Calculated properties

Q: What does HSE06 on r²SCAN geometries give for a Zn atom (bonded to 4 O; 2.57 Å from the defect) at an O vacancy (charge +2; the missing O was bonded to 1 Ga and 3 Zn; nearest metals Ga at 2.0 Å, Zn at 2.1 Å, Zn at 2.6 Å, Zn at 2.7 Å and Ga at 3.2 Å) in amorphous Ga-Zn oxide (Ga:Zn = 1:5) (remark: such values missed their lab check; a learned potential made the glass)?
A: The ⁶⁷Zn quadrupolar coupling constant C_Q is 28.1 MHz.

Task: estimate the r²SCAN result for a Zn atom (bonded to 4 O; 3.68 Å from the defect) at an O vacancy holding two H (charge 0; as two H on metals; the missing O was bonded to 2 In and 1 Zn; nearest metals Zn at 1.8 Å, In at 1.9 Å, In at 2.4 Å, In at 3.1 Å and Zn at 3.6 Å) in amorphous In-Zn oxide (In:Zn = 1:2) (remark: such values missed their lab check; a learned potential made the glass).
Answer: ⁶⁷Zn quadrupolar coupling constant C_Q 19.1 MHz and quadrupolar asymmetry parameter η_Q 0.17

Q: What does HSE06 on r²SCAN geometries give for a Zn atom (bonded to 5 O at 1.96 to 2.23 Å) in amorphous Ga-Zn oxide (Ga:Zn = 2:1) (defect-free, quenched sample 3) (remark: such values missed their lab check; a learned potential made the glass)?
A: The ⁶⁷Zn quadrupolar coupling constant C_Q is 23.8 MHz.

Q: What does LAK on r²SCAN geometries give for a Zn atom (bonded to 4 O; 3.74 Å from the defect) at an O vacancy with one H 2.1 Å away (charge -1; as H on metal; the missing O was bonded to 3 In; the metals nearest to the vacant site are In at 1.8 Å, In at 2.1 Å, In at 2.5 Å, In at 3.7 Å and In at 3.7 Å) in amorphous multicomponent oxide with In, Ga and Zn cations in a mole ratio of 3:1:2 (remark: such values missed their lab check; a learned potential made the glass; the structure isn't a minimum in HSE06; it may ionize in a larger cell; metals trap two of the electrons, and in HSE06 such forms are almost never as stable as charge +1)?
A: The ⁶⁷Zn quadrupolar coupling constant C_Q is -30.0 MHz.

Q: What does LAK on r²SCAN geometries give for a Zn atom (bonded to 4 O; 3.16 Å from the defect) at interstitial H (charge +1; as a hydroxyl; nearest metals Zn at 2.4 Å, Zn at 2.4 Å, Zn at 2.5 Å, Zn at 2.7 Å and In at 2.7 Å) in amorphous In-Ga-Zn oxide (In:Ga:Zn = 1:1:4) (remark: such values missed their lab check; a learned potential made the glass)?
A: The ⁶⁷Zn quadrupolar coupling constant C_Q is -25.6 MHz.

Task: estimate the LAK on r²SCAN geometries result for a Zn atom (bonded to 4 O; 2.36 Å from the defect) at interstitial H (charge -1; as a hydroxyl; nearest metals Zn at 2.4 Å, In at 2.5 Å, Zn at 2.6 Å, Zn at 3.0 Å and In at 3.0 Å) in amorphous multicomponent oxide with In, Ga and Zn cations in a mole ratio of 2:1:2 (remark: such values missed their lab check; a learned potential made the glass; it may ionize in a larger cell; metals trap two of the electrons, and in HSE06 such forms are almost never as stable as charge +1; includes a lasting rearrangement of the glass; the sign means little, as η is near 1).
Answer: ⁶⁷Zn quadrupolar coupling constant C_Q -11.7 MHz

Q: What does r²SCAN give for a Zn atom (bonded to 4 O; 3.53 Å from the defect) at an O vacancy holding one H (charge -1; as H on metal; the missing O was bonded to 1 In and 3 Zn; nearest metals Zn at 1.7 Å, In at 1.8 Å, Zn at 2.2 Å, Zn at 2.5 Å and Zn at 3.5 Å) in amorphous multicomponent oxide with In, Ga and Zn cations in a mole ratio of 1:1:2 (remark: such values missed their lab check; a learned potential made the glass; it may ionize in a larger cell; metals trap two of the electrons, and in HSE06 such forms are almost never as stable as charge +1)?
A: The ⁶⁷Zn quadrupolar coupling constant C_Q is -14.8 MHz and the quadrupolar asymmetry parameter η_Q is 0.45.

Task: estimate the HSE06 on r²SCAN geometries result for a Zn atom (bonded to 3 O and 1 H; to 4 O without the defect; 1.91 Å from the defect) at an O vacancy holding two H (charge +2; as one H on metal and a hydroxyl; the missing O was bonded to 4 Zn; nearest metals Zn at 1.9 Å, Zn at 1.9 Å, Zn at 2.1 Å, Zn at 3.2 Å and Zn at 3.4 Å) in amorphous In-Zn oxide (In:Zn = 1:3) (remark: such values missed their lab check; a learned potential made the glass).
Answer: ⁶⁷Zn quadrupolar coupling constant C_Q 27.0 MHz

Q: What does LAK on r²SCAN geometries give for a Zn atom (neighbours O at 1.93, 1.97 and 2.20 Å; H at 1.59 Å; nearest metal Zn at 2.78 Å; 1.59 Å from the defect) at an O vacancy with one H 2.2 Å away (charge -1; as H on metal; the missing O was bonded to 2 In and 1 Zn; the metals nearest to the vacant site are In at 1.6 Å, In at 1.8 Å, Zn at 2.3 Å, In at 3.2 Å and In at 3.3 Å) in non-crystalline In-Zn oxide of metal composition In:Zn = 1:1 (remark: such values missed their lab check; a learned potential made the glass; the structure isn't a minimum in HSE06; it may ionize in a larger cell; metals trap two of the electrons, and in HSE06 such forms are almost never as stable as charge +1)?
A: The ⁶⁷Zn quadrupolar coupling constant C_Q is 34.0 MHz and the quadrupolar asymmetry parameter η_Q is 0.48.

Task: estimate the r²SCAN result for a Zn atom (bonded to 3 O and 1 H; to 5 O without the defect; 1.67 Å from the defect) at an O vacancy holding one H (charge -1; as H on metal; the missing O was bonded to 1 Ga and 3 Zn; nearest metals Zn at 1.7 Å, Ga at 1.8 Å, Zn at 2.1 Å, Zn at 2.1 Å and Ga at 3.4 Å) in amorphous multicomponent oxide with In, Ga and Zn cations in a mole ratio of 1:3:6 (remark: such values missed their lab check; a learned potential made the glass; it may ionize in a larger cell; metals trap two of the electrons, and in HSE06 such forms are almost never as stable as charge +1).
Answer: ⁶⁷Zn quadrupolar coupling constant C_Q 16.7 MHz and quadrupolar asymmetry parameter η_Q 0.77

Q: What does r²SCAN give for a Zn atom (bonded to 4 O; 3.13 Å from the defect) at interstitial H (charge -1; as a hydroxyl; nearest metals Zn at 2.6 Å, Ga at 2.7 Å, In at 2.7 Å, In at 2.7 Å and Zn at 3.1 Å) in amorphous multicomponent oxide with In, Ga and Zn cations in a mole ratio of 2:1:1 (remark: such values missed their lab check; a learned potential made the glass; it may ionize in a larger cell; metals trap two of the electrons, and in HSE06 such forms are almost never as stable as charge +1; the sign means little, as η is near 1)?
A: The ⁶⁷Zn quadrupolar coupling constant C_Q is 32.3 MHz and the quadrupolar asymmetry parameter η_Q is 0.99.

Q: What does r²SCAN give for a Zn atom (bonded to 4 O at 1.94 to 2.05 Å) in amorphous multicomponent oxide with In, Ga and Zn cations in a mole ratio of 5:1:6 (defect-free, quenched sample 7) (remark: such values missed their lab check; a learned potential made the glass)?
A: The ⁶⁷Zn quadrupolar coupling constant C_Q is 29.4 MHz and the quadrupolar asymmetry parameter η_Q is 0.10.